chlorine-terminated silicon (100) in the 2×1 reconstruction (one Cl at each end of every dimer), one impact of a neutral 50 eV Ar atom, incident along the normal, aimed at a point 0.1 Å from the highest atom, which is Cl, on a line that passes 0.10 Å from Cl 1.9 Å above the top and 0.67 Å from Si at the top, slab at 0 K by r²SCAN+rVV10 on r²SCAN geometries (remark: not checked against measurements; one trajectory, not a mean) -> lasting energy change (of the relaxed slab and whatever left it, at rest, over the untouched slab and the free projectile) 9.68 eV
(111) CaF2, ligand transfer F* + SiCl4 → Cl* + SiFCl3, which hands Cl to a top Ca atom (originally bonded to 7 F), A = 1.52 nm² per surface cell by RPBE//r²SCAN+rVV10 (remark: r2SCAN+rVV10 missed its lab check on barriers; this method's largest rise lies between other states) -> activation barrier (from the adsorbed state) 0.43 eV, transition-state energy (relative to the separated reactants) 1.13 eV, reverse barrier (from an intermediate) 1.24 eV, overall barrier (largest rise from any state to a later one, desorption included) 1.13 eV
the gas-phase dissociative ionization e⁻ + Ru(CO)2(PF3) → Ru(CO)(PF3) + CO⁺ + 2 e⁻ by B2GP-PLYP-D3(BJ)//ωB97X-D3(BJ) (remark: not checked against measurements; a ground state's spin is unsure) -> thermochemical threshold energy at 0 K 15.81 eV
gas-phase reaction Cu(hfac)(py) → Cu(hfac) + pyridine, hfac: hexafluoroacetylacetonato, py: pyridine by CCSD(T)//PBE0-D3(BJ) -> bond dissociation enthalpy at 298 K 161.6 kJ/mol
distorted cubic TaN(100) without adsorbates, surface Ta atom (bonded to 5 N, and to C of the adsorbate; 0.6 Å below the adsorbate-free surface's top heavy atom) beside reacted hexafluorobutadiene (split into C4F2 (on N and Ta) and 4 × F (on Ta)), adsorption density 0.65 nm⁻² by RPBE ΔSCF on r²SCAN+rVV10 geometries (remark: its lab check passed, but had no case like this; the thin slab distorts; the surface is metastable, as it has a lower form; the slab is probably too thin, so it may be 0.4 eV off; other products may be lower) -> core-level Ta 4f7/2 binding-energy shift (relative to the substrate's own line) -0.13 eV
intact In–O bond near the amorphous SiO2/amorphous InGaZnO4 interface, 1.8 Å into the amorphous InGaZnO4 from interface 1, total charge 0, reaction: In-O + H2 → In-H + H-O by HSE06 + transition-state theory with a kT/h prefactor (remark: one path at one site in one model; not checked against measurements) -> log10 of the zero-point-corrected forward rate per second (at 125 °C) 10.0, log10 of the zero-point-corrected forward rate per second (at 400 °C) 11.4
IrCl3(NH2)(g) dissociating to IrCl3(g) and NH2(g) by CCSD(T)//ωB97X-D3(BJ) (remark: not checked against measurements) -> bond dissociation energy at 0 K 2.65 eV
α-quartz SiO2 in P3221, Mg on Si's site, net spin 1 μB at charge +1 and 0 μB at charge 0 by r²SCAN (remark: it has rearranged away from the named sites; the same atoms are lower as another defect; the spin is unsure; such values missed their lab check) -> effective phonon energy (charge +1, along the +1/0 configuration coordinate) 27 meV, relaxation energy (charge 0, from the geometry of charge +1) 0.91 eV, Huang Rhys factor (charge 0, from the geometry of charge +1) 23, effective phonon energy (charge 0, along the +1/0 configuration coordinate) 28 meV, emission width at 0 K (electron capture at charge +1) 0.57 eV
dissociative electron attachment to gas-phase WSF2 yielding WSF⁻ + F by PBE0-D3(BJ)//ωB97X-D3(BJ) (remark: not checked against measurements; a ground state's spin is unsure) -> thermochemical threshold energy at 0 K 4.06 eV
non-crystalline Si3N4 with 4.3 surface NH2 and 4.3 surface NH per square nanometer, bis(ethylcyclopentadienyl)ruthenium adsorbed on a full inhibitor layer of butanoic acid (bound by nPrCOOH + NH2* → C4H7O2* + NH3; 4.3 per nm²), less one molecule per cell,, slab cell with a surface area of 1.16 nm² by HSE06-D3(BJ)//r²SCAN+rVV10 (remark: not checked against measurements; one patch of a glass that a learned potential made; the slab has a lower form) -> molecular adsorption energy (negative if bound) -0.77 eV
Rh (fcc) sigma-3 (112)[1-10] symmetric tilt grain boundary containing Ru, solute coverage of one atom per 0.71 nm² by RPBE (remark: only its sign in r2SCAN was checked against measurements) -> Rice-Wang change in the work of separation per solute atom (negative if embrittling) (solute at its most stable site on either fracture surface) -0.03 eV
In-Ga-Zn oxide (amorphous, 5:1:3 metal atomic ratio), O atom (neighbours Zn at 1.91 Å (which has 4 O), Zn at 1.99 Å (5 O), In at 2.13 Å (5 O), Zn at 2.35 Å (5 O)), sample 2, generated by quenching, no defect introduced, smeared by 1 eV, energy axis anchored to the peak position measured for ZnO by r²SCAN with half a core hole (remark: such values missed their lab check; a learned potential made the glass) -> onset of the O K-edge absorption (where the cross-section reaches 0.25 Mb) 531.35 eV, centroid of the O K-edge absorption (over 528 to 548 eV) 538.42 eV, peak energy of the O K-edge absorption (the only peak) 534.3 eV
neutral Ru atom interacting with a neutral Au atom in vacuum, lowest-energy electronic solution found, head-on encounter, energy as ECM by scalar-relativistic PBE0 (remark: not checked against measurements) -> distance of closest approach (at 1 eV) 1.987 Å, distance of closest approach (at 3 eV) 1.891 Å, distance of closest approach (at 10 eV) 1.702 Å, distance of closest approach (at 30 eV) 1.473 Å, distance of closest approach (at 100 eV) 1.206 Å, distance of closest approach (at 300 eV) 0.971 Å
the product complex of the gas-phase protolysis Rh(C2H4)2(acac) + CH3OH → Rh(C2H4)2(CH3O) + Hacac, singlet; Hacac: acetylacetone (enol), acac: acetylacetonate by ωB97X-D3(BJ) -> Rh-O distance (bond that the reaction breaks) 2.18 Å, Rh-O Mayer bond order (bond that the reaction breaks) 0.17, H-O distance (bond that the reaction breaks) 3.89 Å, H-O Mayer bond order (bond that the reaction breaks) 0.00, Rh-O distance (bond that the reaction forms) 1.97 Å, Rh-O Mayer bond order (bond that the reaction forms) 0.56
amorphous WO3 with 4.1 OH per nm² (a model of tungsten's native oxide), carrying the product of Mo(CO)6 → Mo(CO)5* + CO, reaction Mo(CO)5* + H2 → Mo(CO)4(H2)* + CO, slab cell with a surface area of 1.46 nm² by r²SCAN+rVV10 (remark: not checked against measurements; one patch of a glass that a learned potential made; the precursor's own reaction is doubtful; the reference surface relaxed to a lower form) -> reaction energy (from the separated reactants to the adsorbed products) 0.76 eV, reaction energy (from the separated reactants to the separated products) 1.01 eV, desorption energy of the gaseous product 0.25 eV
amorphous Al2O3 with 7.2×10¹⁴ OH/cm², inhibitor layer of isopropanol (bound by iPrOH + OH* → C3H7O* + H2O), slab cell with a surface area of 1.11 nm² by r²SCAN+rVV10 (remark: this method missed its lab check on layers' densities and losses; one patch of a glass that a learned potential made; the slab has a lower form) -> reaction energy per added molecule (from 0 to 0.9 per nm²) -0.29 eV, reaction energy per added molecule (from 0.9 to 1.8 per nm²) -0.18 eV, reaction energy per added molecule (from 1.8 to 2.7 per nm²) -0.24 eV, reaction energy per added molecule (from 2.7 to 3.6 per nm²) -0.12 eV, reaction energy per added molecule (from 3.6 to 4.5 per nm²) 0.41 eV